Computed values

With r²SCAN+DMFT at 600 K, we obtain for CaTi₂O₄ [Cmcm] (double counting: following, bands: r2scan, kelvin: 600) a share of one kind of magnetic ion in the states at the poorer edge of the gap by DMFT of 0.00 %.

With PBEsol+DMFT at 600 K, we obtain for bixbyite Ti₂O₃ (double counting: following, bands: pbesol, kelvin: 600) a share of one kind of magnetic ion in the states at the poorer edge of the gap by DMFT of 0.00 %.